Calculations on a surface Ti atom (bonded to 5 O, and to Cl of the adsorbate; 0.6 Å below the adsorbate-free surface's top heavy atom) beside reacted SiHCl3 (split into Cl2HSi (on O and Ti) and Cl (on Ti)) on bare (101) surface of anatase TiO<sub>2</sub> (adsorbed at an areal density of 0.86/nm²) with PBEsol ΔSCF on r2SCAN+rVV10 geometries (remark: its lab check passed, but had no case like this; other products may be lower; less sure for a transition metal in a compound) yield a ΔBE(Ti 2p3/2) vs. the substrate peak of 0.16 eV. Calculations on a surface Ti atom (bonded to 5 N, and to Si of the adsorbate; level with the adsorbate-free surface's top heavy atom) beside the adsorbed product of the step SiH3(NiPr2) → SiH3* + NiPr2* on clean TiN(100) (adsorbed at an areal density of 0.86/nm²) with r2SCAN ΔSCF on r2SCAN+rVV10 geometries (remark: its lab check passed, but had no case like this; the product may have lower forms) yield a ΔBE(Ti 2p3/2) vs. the substrate peak of 0.17 eV, a Ti 2p3/2 initial-state shift vs. the substrate line of 0.17 eV and a core-hole screening contribution to the Ti 2p3/2 BE shift relative to the substrate signal of 0.00 eV. With PBEsol ΔSCF on r2SCAN+rVV10 geometries, we obtain for a surface Ti atom (bonded to 8 Si, and to Cl of the adsorbate; level with the adsorbate-free surface's top heavy atom; one of 3 alike) beside reacted SiMeCl3 (split into CH3Cl2Si (on Si and Ti) and Cl (on Ti)) on clean C54-TiSi<sub>2</sub>(001) (adsorbed at an areal density of 0.64/nm²) (remark: its lab check passed, but had no case like this; the thin slab distorts; the surface is metastable, as it has a lower form; other products may be lower) a ΔBE(Ti 2p3/2) vs. the substrate peak of 0.54 eV.